First-principles data

* surface reaction MoO2Br2(ads) + B(ads) → MoO2Br(ads) + BBr(ads) on Mo(110) bearing 23.2 preadsorbed B per nm², cell cross-section 1.12 nm^2: harmonic transition-state theory on r²SCAN+rVV10//rev-vdW-DF2 (remark: the same calculation in rev-vdW-DF2 missed its lab check on clean surfaces' barriers; a ligand has nearly left the adsorbed molecule; may be too fast, as any rise to the separated fragments isn't counted) log₁₀(k1/s⁻¹), forward step, per site with θ = 1 for each adsorbed reactant, T = 200 °C 2.8, log₁₀(k1/s⁻¹), forward step, per site with θ = 1 for each adsorbed reactant, T = 300 °C 4.5, log₁₀(k1/s⁻¹), forward step, per site with θ = 1 for each adsorbed reactant, T = 400 °C 5.7